Calculated properties

| Crystal | Symmetry | Case | Functional | Remark | Reduction in lattice thermal conductivity at room temperature [%] | Extra thermal resistivity at room temperature [m K/kW] |
|---|---|---|---|---|---|---|
| wurtzite AlN | P63mc | interstitial H, charge +1, no free-carrier scattering, 1e20 defects/cm³, averaged over directions | HSE06 (partly with r²SCAN force constants) + T-matrix and Boltzmann transport | the same calculation in r2SCAN missed its lab check on dopants that give free carriers; the defect's scattering is probably a little low; rough, as an atom is too loosely held to be harmonic | 61 | 4.6 |
| 4H-silicon carbide | - | vanadium atom occupying a Si lattice site, 4H, Si(k) site, q = +1, defect concentration 1×10²⁰ cm⁻³, free-carrier scattering neglected, directionally averaged | PBEsol (partly with r²SCAN force constants) + T-matrix and Boltzmann transport | the same calculation in r2SCAN missed its lab check on dopants that give free carriers; the defect's scattering is probably a little low; from a small supercell, whose images affect the defect strongly | 45 | 1.9 |
| sapphire (alumina) | - | N atom occupying an O lattice site, orientationally averaged, 1×10²⁰ cm⁻³ defects in the +5 charge state, N displaced on relaxation into an interstitial–vacancy-like pair, without phonon–carrier scattering | r²SCAN + T-matrix and Boltzmann transport | this method missed its lab check on dopants that give free carriers; the defect's scattering is probably a little low | 36 | 14 |
| germanium | - | H interstitial, N_defect = 1e20 cm^-3, charge state +1, free-carrier scattering omitted | r²SCAN + T-matrix and Boltzmann transport | this method missed its lab check on dopants that give free carriers; rough, as an atom is too loosely held to be harmonic | 13 | 2.6 |
| cubic boron arsenide | F4̄3m | Ni interstitial, charge state 0, 1×10²⁰ defects per cm³ | HSE06 (partly with r²SCAN force constants) + T-matrix and Boltzmann transport | the same calculation in r2SCAN missed its lab check | 85 | 3.6 |
| ZnInGaO4 | R3m | P on O's site, ordered model, (3 Ga + 1 Zn)-coordinated O site, charge +1, P relaxed off the site, no free-carrier scattering, 1e20 defects/cm³, averaged over directions | HSE06 (partly with r²SCAN force constants) + T-matrix and Boltzmann transport | the same calculation in r2SCAN missed its lab check on dopants that give free carriers; the defect's scattering is probably a little low; the real, disordered material conducts heat much less well; probably a little high, from the phonon mesh | 27 | 15 |
| AlSb | F-43m | N on Sb's site, neutral, 1e20 defects/cm³ | r²SCAN + T-matrix and Boltzmann transport | this method missed its lab check | 60 | 24 |
| diamond cubic Si | Fd-3m | Y on Si's site, charge +1, Y relaxed off the site, no free-carrier scattering, 1e20 defects/cm³ | HSE06 (partly with r²SCAN force constants) + T-matrix and Boltzmann transport | the same calculation in r2SCAN missed its lab check on dopants that give free carriers; rough, as its electronic state depends on the k-points | 68 | 12 |